orthorhombic CoTa₅ (Cmmm) | HSE06 hybrid DFT (remark: doubtful: it includes the strain energy of another functional's geometry) | ΔE_f 0.11 eV per atom
AuCu3-type Al₃Pu, neutral Al-site vacancy (V(Al)), 32-atom cell, Pu-rich | r2SCAN meta-GGA (remark: doubtful: it includes the strain energy of another functional's geometry) | E_form 0.99 eV
rhombohedral lanthanum ferrite (LaFeO₃) (R3̄c), (112̄0) slab, 8.2 Å film | DFT (PBEsol) | work function 4.30 eV
Al5As4Bi (I-4) | r2SCAN meta-GGA | directionally averaged hole effective mass (harmonic mean) 0.250 m_e